At the LAK on r²SCAN geometries level, an O atom (neighbours Ga at 1.83 Å (which has 4 O), Zn at 1.88 Å (4 O), Zn at 1.92 Å (3 O); 2.6 Å from the defect) at interstitial H (charge 0; as H on metal; nearest metals Zn at 1.7 Å, Zn at 1.8 Å, Ga at 3.1 Å, Zn at 3.4 Å and Ga at 3.6 Å) in low-density amorphous structure of InGaZnO4 at 5.53 grams per cubic centimetre (remark: a learned potential made the glass; the structure isn't a minimum in HSE06; this form is never the stable one in HSE06) shows a s-projected atomic spin population (PAW sphere) of 0.003 electrons and a p-orbital spin population in the atom's PAW sphere of 0.079 electrons.